Q: What does BEEF-vdW give for monoclinic BaLaCuS3(010) (space group P21/m) (film 6.1 angstroms in thickness)?
A: The ionisation energy is 4.19 eV.

Q: What does HISS+SOC give for rhombohedral ordered AlAs0.6Sb0.4(11-20) (space group R3m) (film 8.3 angstroms in thickness)?
A: The ionisation energy is 5.70 eV.

Task: estimate the TASK result for the (001) surface of BaSiF6 (space group Fm-3m) (12.8 Å film).
Answer: ionisation energy 8.71 eV

Q: What does SG4 give for a free-standing 2D crystal of monoclinic AuTlBr4 (space group C2/m) (thickness 1 layer)?
A: The ionisation energy is 6.37 eV.

Q: What does r2SCAN+D3(BJ) give for tetragonal Y2Ge3N4O3(100) (space group P-421m) (film 11.7 angstroms in thickness)?
A: The ionisation energy is 5.52 eV.

Q: What does TASK give for monoclinic SrTeF6(100) (space group C2/m) (film 8.9 angstroms in thickness)?
A: The ionisation energy is 7.43 eV.

Task: estimate the PBEsol result for cubic Cs2MnBr6(110) (space group Fm-3m) (film 11.2 angstroms in thickness).
Answer: ionisation energy 6.16 eV

Q: What does r2SCAN+rVV10 give for a free-standing 2D crystal of monoclinic SnSSe (space group C2/c) (thickness 1 layer)?
A: The ionisation energy is 6.63 eV.

Task: estimate the r2SCAN+SOC result for trigonal ScCuSe2(11-20) (space group P3m1) (film 3.9 angstroms in thickness).
Answer: ionisation energy 5.39 eV

Task: estimate the PBEsol result for orthorhombic ordered Ga0.5Al0.5N(100) (space group Pca21) (film 5.4 angstroms in thickness).
Answer: ionisation energy 5.72 eV

Q: What does PBEsol give for monoclinic Ge3SSeTe(010) (space group Cm) (film 5.9 angstroms in thickness)?
A: The ionisation energy is 4.78 eV.

Q: What does HSE06 give for rhombohedral ZnCN2(11-20) (space group R-3m) (film 9.7 angstroms in thickness)?
A: The ionisation energy is 6.25 eV.

Q: What does HSE06 give for orthorhombic LaGaSe2(010) (space group Pmc21) (film 11.6 angstroms in thickness)?
A: The ionisation energy is 3.49 eV.

Task: estimate the LDA result for the (010) surface of AuGaSe2 (space group Pna21) (12.8 Å film).
Answer: ionisation energy 5.77 eV

Q: What does HSEsol give for a free-standing 2D crystal of monoclinic InSeF (space group C2/m) (thickness 1 layer)?
A: The ionisation energy is 6.77 eV.

Task: estimate the HSE06 result for cubic K2MnH6(110) (space group Fm-3m) (film 11.4 angstroms in thickness).
Answer: ionisation energy 6.41 eV

Q: What does HSE06 give for orthorhombic TeO2(010) (space group Fdd2) (film 10.6 angstroms in thickness)?
A: The ionisation energy is 6.72 eV.

Q: What does vdW-DF3-opt1 give for tetragonal Ba2MgS2I2(100) (space group I4/mmm) (film 7.4 angstroms in thickness)?
A: The ionisation energy is 4.38 eV.

Task: estimate the HSE06 result for monoclinic ZrF4(001) (space group P21/c) (film 11.5 angstroms in thickness).
Answer: ionisation energy 11.62 eV

Q: What does HSE06+D3(BJ) give for a free-standing 2D crystal of monoclinic ordered W0.5Mo0.5STe (space group Pm) (thickness 1 layer) (remark: doubtful)?
A: The ionisation energy is 6.21 eV.

Q: What does WC give for monoclinic ordered Sr0.2Ca0.8S(010) (space group C2/m) (film 8.1 angstroms in thickness)?
A: The ionisation energy is 4.07 eV.

Q: What does r2SCAN+SOC give for trigonal Y2ScN3(11-20) (space group P-3m1) (film 6.7 angstroms in thickness)?
A: The ionisation energy is 3.11 eV.

Q: What does HSE06 give for monoclinic OsBiSe(010) (space group P21/c) (film 12.8 angstroms in thickness)?
A: The ionisation energy is 4.77 eV.

Q: What does HISS give for trigonal Pb2CdSeTe2(11-20) (space group P3m1) (film 10.9 angstroms in thickness)?
A: The ionisation energy is 5.39 eV.